DFT results

| Formula | Space group | System | Functional | Remark | Result |
|---|---|---|---|---|---|
| hexagonal CoScGe(10-10) | #189 | 11.0 Å film | HSE06 | - | density of states within about 0.2 eV of the Fermi energy 0.450 states/eV per atom |
| Sn3S4Se2 | - | neutral vacant Sn site in a sheet, 36-atom cell | HSE06 | doubtful | ionization potential (IP) 6.46 eV |
| monoclinic VNb5 | #12 | Ta atom occupying a Nb lattice site (site 3 of 3), 1 in 20 | MS-PBEl | doubtful: it includes the strain energy of another functional's geometry | substitution energy E_sub -0.01 eV |
| tetragonal TiMg | #129 | Mn atom occupying a Mg lattice site, 1 in 18 | HSE12s | doubtful | total spin magnetic moment of the cell 2.048 μB |
| monoclinic ordered In0.25Ga0.75Te0.25Se0.75 | #8 | two-dimensional structure, 1 layer | r2SCAN+D3(BJ) | - | formation enthalpy -0.52 eV atom⁻¹ |
| hexagonal Al3Zn4 | #176 | - | PBEsol | - | volume per atom 15.3 Å^3/atom |
| CrOF3 | P41 | neutral F vacancy (site 2 of 3), 40-atom cell | PBEsol | - | total spin magnetic moment of the cell 9 μB |
| RuCo5Ni | R3m | (11-20) surface, 5.0 Å film | r²SCAN | - | mean nearest-neighbour distance 2.364 Å; distance between the top and bottom atomic planes of the slab 3.738 Å; minimum distance between any two atoms 2.327 Å |
| cubic Ti3Ge | #223 | - | HSEsol | - | density of states within about 0.4 eV of the Fermi energy 1.046 states/eV per atom |
| tetragonal NiCu2Ti5 | #139 | - | MACE-MPA-0 (machine-learned potential) | doubtful: the cell and its end members may not have kept one structure | mixing enthalpy with respect to Im-3m Ti5Ni3 and Im-3m Ti5Cu3 -2.386 meV atom⁻¹ |
| Sc2Ge3S3Te3 | R3m | Mn substituting for Sc (3-fold site), 1 in 6 | LDA | - | density of states within about 0.4 eV of the Fermi energy 0.171 states/eV per atom; spin polarization near the Fermi level -7.82 %; total spin magnetic moment of the cell 4.997 μB; highest spin magnetic moment among all atomic sites 4.605 μB |
| cubic InZnScY(110) | #216 | 7.5 Å film | MS1 | - | density of states within about 0.2 eV of the Fermi energy 0.957 states/eV per atom |
| Nb8N | P42/mnm | F substituting for N, 1 in 4 | r²SCAN | - | density of states within about 0.4 eV of the Fermi energy 0.830 states/eV per atom |
| tetragonal CdMg5YLa | #123 | - | PBEsol | - | elastic stiffness coefficient c33 64.33 GPa; elastic stiffness coefficient c44 39.14 GPa; highest phonon frequency at q = 0 for the cell used in the calculation 245.0 cm^-1; mixing enthalpy with respect to P4/mmm LaYCd6 and P4/mmm LaYMg6 6.664 meV atom⁻¹; Hill-averaged Poisson ratio 0.238; polycrystalline P-wave velocity 4.472 km s⁻¹ |
| orthorhombic Pt5Mn(010) | #65 | 11.7 Å film | HSE06 | - | net magnetization 0.96 Bohr magnetons per atom |
| monoclinic PtNiPd4Co2 | #6 | - | SOGGA11 | - | net magnetization 0.75 Bohr magnetons per atom |
| rhombohedral SnAu5 | #155 | Pb atom occupying a Sn lattice site, 1 in 4 | rev-vdW-DF2 | - | density of states within about 0.4 eV of the Fermi energy 0.276 states/eV per atom |
| CrMoPt2Ni12 | Cmmm | - | PBEsol | - | net magnetization 0.06 Bohr magnetons per atom |
| Sc3AsTe2 | C2/c | (010) surface, 18.0 Å film | r²SCAN | - | vacuum work function 3.37 eV |
| triclinic HgCd5MgTe7 | #1 | I atom occupying a Te lattice site (site 5 of 7), 1 in 14 | r²SCAN | - | lattice parameter along the a axis 4.694 Å; unit-cell parameter b 10.39 Å; unit-cell edge length c 11.43 Å; average bond length at the dopant site (4 nearest neighbors) 3.111 Å; relative change in mean atomic volume 2.331 % |
| hexagonal Zr3CaN4 | #194 | neutral vacant N site (next to 6 Zr), 48-atom cell, from the pure elements | r²SCAN | - | formation enthalpy 3.67 eV |
| rhombohedral ordered In0.6Ga0.4As0.4Sb0.6 | #160 | - | PET-OMat-S (machine-learned potential) | - | K_0 43 GPa |
| hexagonal ordered Hf0.5Ti0.5N(11-20) | #194 | 4.6 Å film | mBEEF | - | vacuum work function 3.38 eV |
| orthorhombic In2IrLa(010) | #63 | 15.3 Å film | PBEsol | - | vacuum work function 3.19 eV |
| orthorhombic Ru2ScCP | #63 | - | PBEsol | - | theoretical E_gap 0.00 eV |
| Mg3Y3PdCuAl | P3 | - | r2SCAN+SOC | - | density of states within about 0.4 eV of the Fermi energy 0.689 states/eV per atom |
| monoclinic TaAs2 | #12 | neutral vacant As site (8-fold site), 36-atom cell, Ta-rich | r²SCAN | - | formation enthalpy 2.26 eV |
| monoclinic SnCuNi4(110) | #12 | 13.0 Å film | vdW-DF | - | vacuum work function 4.24 eV |
| rhombohedral Mo4V | #166 | - | PBEsol | - | theoretical E_gap 0.00 eV |
| orthorhombic AlCo6Fe5(001) | #71 | 17.9 Å film | r²SCAN | - | E_surf 2.86 J/m^2 |
| Ta5NbC3 | P3m1 | - | PBEsol | - | density of states within about 0.4 eV of the Fermi energy 0.315 states/eV per atom |
| A15 Ti3Ir | Pm-3n | Sb substituting for Ti, 1 in 24 | HSE06 | - | density of states within about 0.4 eV of the Fermi energy 0.767 states/eV per atom |